Calculated properties

Calculations on an ordered monolayer of the phosphonic acid C11H26NO3P (R-PO(OH)2 → RPO3H* + ½ H2, R = 11-aminoundecyl) on pristine (0001) facet of Co (surface density 3.81 molecules per nm², 1 in each cell) with optB88-vdW on rev-vdW-DF2 geometries (remark: not checked against measurements; uncertain by about 0.2 μB) yield a change in the ferromagnetic slab's spin moment on coating of 0.1 μB per molecule.